Q: What does HSE06+D3(BJ) give for rhombohedral GaIn3Se2S2 (space group R3m) (at a pressure of 4.5 GPa)?
A: The lowest optical phonon at the zone centre (negative if imaginary) is 37.11 cm⁻¹.